Fe<sub>4</sub>Ni<sub>5</sub> (space group No. 139) / HSE06 (remark: doubtful: it relaxed to a cell whose proportions differ from the given one's by over 8%) / density of electronic states g(E) within roughly 0.2 eV on either side of the Fermi level: 0.245 states/eV per atom / spin polarization near the Fermi level: -7.89 % / highest spin moment of any atom: 3.430 μ_B